Crystal  Space group  System  Theory  Remark  Result  measured
B₄N₂PAs  Pmm2, No. 25  -  DFT (PBEsol)  -  formation enthalpy -0.17 eV/atom  -
B5As2Sb3  Imm2  -  GW (G₀W₀@r2SCAN)  -  calculated direct band gap 1.362 eV  -
TaN  P6̄2m, No. 189  -  PET-OMat-S (machine-learned potential)  without LO-TO splitting  highest optical phonon frequency at Γ 661 cm-1  -
CdSnBr6  R-3  -  DFT (PBEsol)  -  formation enthalpy -0.81 eV/atom  -
VW2N3  Cm  -  HSE06 hybrid DFT  doubtful: it includes the strain energy of another functional's geometry  formation enthalpy -0.51 eV/atom  -
Ti₂Ru₃PtAl₂  P4/mmm, No. 123  -  r2SCAN meta-GGA  -  formation enthalpy -0.93 eV/atom  -
NiCu₄  I4/m, No. 87  (001) plane strained biaxially by -2.4%  HSE03  -  calculated bandgap 0.00 eV  unstrained Cu0.8Ni0.2 (alloy): band gap = 0 eV (metallic, no gap)
Ni₂Ga₂Sn  P3̄m1, No. 164  -  DFT (PBEsol)  -  ρλ perpendicular to the c-axis 13.22 10⁻¹⁶ Ω m²; bulk resistivity × MFP, c direction 19.16 10⁻¹⁶ Ω m²; νH 0.312; aggregate compressional wave velocity VP 4.775 km/s; aggregate shear-wave velocity VS 2.494 km/s; elastic-constant Debye temperature TD 336.1 K  -
K₃In₂I₅  I4/mmm, No. 139  -  r2SCAN meta-GGA  -  min. optical phonon freq. at Γ (imag. as negative) 12.49 cm-1; mean clamped-ion dielectric constant 4.173; directionally averaged long-wavelength refractive index 2.043  -
Ti2WB6  R-3m  -  HISS  -  min. optical phonon freq. at Γ (imag. as negative) 217.1 cm-1  -
VWP₂  P3̄m1, No. 164  -  WC  -  density of states within about 0.2 eV of the Fermi energy 0.458 states/eV per atom; Fermi velocity averaged over the Fermi surface 4.031 10⁵ m/s  -
CsScCdCl₆  P312, No. 149  -  DFT (PBEsol)  without LO-TO splitting  highest optical phonon frequency at Γ 308 cm-1  -